{"compound": "Σ9 (221)[11̄0] symmetric tilt grain boundary in fluorite CoSi₂ with Co at the Si site", "system": "0.79 at/nm² of solute", "method": "r2SCAN + Landauer transport", "remark": "this method missed its lab check on pure metals' clean boundaries; a lower, rearranged form isn't counted; what a magnetic solute adds depends strongly on the functional; the functionals differ on the solute's moment; may not be converged", "specific resistance added to the clean boundary's [fΩ m²]": 0.78, "specific resistance [fΩ m²]": 2.77, "mean electron reflection probability [%]": 69.2, "Landauer conductance per area [×10¹⁵ S/m²]": 0.2502}
{"compound": "MgZn3Se4", "space_group": "P-43m", "system": "K on Zn's site, an ordered alloy", "method": "HSE06", "remark": "this charge state isn't settled", "distance from the K atom to its nearest neighbour, Se (charge +3) [Å]": 2.96, "displacement of the K atom from the lattice site (charge +3) [Å]": 1.46, "distance from the K atom to its nearest neighbour, Se (charge +1) [Å]": 2.92, "displacement of the K atom from the lattice site (charge +1) [Å]": 1.79, "distance from the K atom to its nearest neighbour, Se (charge 0) [Å]": 2.93, "displacement of the K atom from the lattice site (charge 0) [Å]": 0.45}
{"compound": "a-In-Ga-O (cation ratio In:Ga = 1:5)", "system": "O atom (bonded to 3 Ga; to 2 Ga without the defect; 3.98 Å from the defect) at an O vacancy holding two H (charge +2; as one H on metal and a hydroxyl; the missing O was bonded to 1 In and 2 Ga; nearest metals Ga at 1.8 Å, Ga at 1.9 Å, In at 2.5 Å, Ga at 3.2 Å and Ga at 3.6 Å)", "method": "r2SCAN", "remark": "such values missed their lab check; a learned potential made the glass", "quadrupole coupling C_Q of ¹⁷O [MHz]": 5.67, "field-gradient asymmetry η": 0.13}
{"compound": "amorphous In-Ga-Zn-O (In:Ga:Zn = 1:1:2)", "system": "Zn atom (neighbours O at 1.90, 1.96 and 2.00 Å; H at 1.64 Å; nearest metal Zn at 2.70 Å; 1.64 Å from the defect) at an O vacancy with one H 3.1 Å away (charge -1; as H on metal; the missing O was bonded to 1 In, 1 Ga and 2 Zn; the metals nearest to the vacant site are In at 1.7 Å, In at 2.1 Å, Zn at 2.2 Å, Ga at 2.7 Å and Zn at 3.2 Å)", "method": "LAK ΔSCF on r2SCAN geometries", "remark": "not checked against measurements; a learned potential made the glass; metals trap two of the electrons, and in HSE06 such forms are almost never as stable as charge +1; includes a lasting rearrangement of the glass; without the cell's charged background, about 0.2 eV higher per unit of positive charge", "core-level Zn 2p binding-energy shift (relative to its element's mean in the defect-free film) [eV]": -0.31}
{"compound": "gaseous SiCl2(NH2)2", "system": "name: diaminodichlorosilane", "method": "binary-encounter-Bethe (BEB) theory on G0W0 levels//ωB97X-D3(BJ)", "remark": "not checked against measurements", "electron energy at the peak of the ionization cross section [eV]": 72}
{"compound": "single tantalum adatom on gold (111) subjected to 1.5% in-plane biaxial compression", "method": "r2SCAN+rVV10", "energy in the hcp hollow less that in the fcc hollow [eV]": -0.008}
{"compound": "amorphous InGaZnO₄ with a surface OH density of 6.9 nm⁻²", "system": "band of the rock of CH3 bonded to C (the highest in wavenumber of 3 such; one mode per cell) at the reacting site after the step O-AlMe(OiPr)* + H2O → O-Al(OH)(OiPr)* + CH4 (earlier: AlMe2(OiPr) monomer binds at O-H and loses Me as CH4), lateral cell size 1.2 nm²", "method": "rev-vdW-DF2", "remark": "not checked against measurements; one small patch, and a learned potential made the glass; the product may have lower forms", "infrared intensity (per cell, field normal to the surface) [km/mol]": 0.1}
{"compound": "freestanding (111)-oriented ZrO₂ thin film 5 cation layers thick, cut from the ferroelectric orthorhombic Pca2_1 phase", "system": "polar axis: c, adsorbed HCl: 1 per face, cell area: 46 Å²", "method": "PBEsol on r2SCAN+rVV10 geometries", "remark": "not checked against measurements; it may have no barrier to the lower form; sensitive to the arrangement of H; only metastable", "vacuum level at the polarization's positive face minus that at its negative face [eV]": -1.21}
{"compound": "dimolybdenum carbide", "space_group": "#60", "system": "S bound to the Mo vacancy, S at Mo vacancy, 4 Mo and 2 C neighbours, host C displaced off lattice sites, vacancy formation included, S₂ gas and elemental Mo references", "method": "RPBE on rescaled r2SCAN geometries", "remark": "not checked against measurements", "solution energy (without zero-point energy) [eV]": 2.29, "solution energy (with zero-point energy from r2SCAN) [eV]": 2.32}
{"compound": "hydroxyl-covered (0001) face of alpha-Al₂O₃ bearing 15.3 bridged OH groups per square nanometre", "system": "S atom (in a molecule with no bond to the surface; bonded to H and C; accepting an H bond from O, donating an H bond to O) of intact adsorbed PhSH, coverage = 0.73/nm2", "method": "HSE06 ΔSCF on r2SCAN+rVV10 geometries", "remark": "its lab check passed, but had no case like this", "core-level S 2p3/2 binding energy (from the vacuum level of the adsorbate-free surface, calibrated to one measured line) [eV]": 167.94}
{"compound": "the reactant complex of the gas-phase protolysis Co(tmeda)Cl2 + CH3CH(CH3)OH → Co(CH3CH(CH3)O)(tmeda)Cl + HCl", "system": "quartet; tmeda: tetramethylethylenediamine", "method": "ωB97X-D3(BJ)", "H-Cl distance (bond that the reaction forms) [Å]": 2.31, "H-Cl Mayer bond order (bond that the reaction forms)": 0.08}
{"compound": "CH₃O on Cl/Mo(321) at an Cl precoverage of 7.2 atoms/nm²", "system": "simulation cell of 1.11 nm² in the surface plane", "method": "optB88-vdW//rev-vdW-DF2", "remark": "the same calculation in rev-vdW-DF2 missed its lab check on clean surfaces", "formation energy (against CH4(g), H2O(g) and H2(g)) [eV]": -0.47, "change in adsorption energy from the clean surface (positive if weaker) [eV]": 0.45}